pair of bare Ru(0001) and, as its reference, amorphous SiO2 with 4.1 OH/nm², initial uptake of bis(1-dimethylamino-2-propoxo)nickel with no inhibitor, p_precursor = 10 Pa; transition-state theory on rev-vdW-DF2//r2SCAN+rVV10 (no better than guessing on published processes) (remark: this method missed its lab check on sticking probabilities; first steps on ideal surfaces, not a film's selectivity; one patch of a glass that a learned potential made; the slab has a lower form; this approach missed its lab check on selectivity; uptake on Ru(0001) may be too high); log10 of the uptake rate on Ru(0001) over that on SiO2 (150 °C) 0.0; log10 of the uptake rate on Ru(0001) over that on SiO2 (250 °C) 0.1; log10 of the uptake rate on Ru(0001) over that on SiO2 (350 °C) 0.2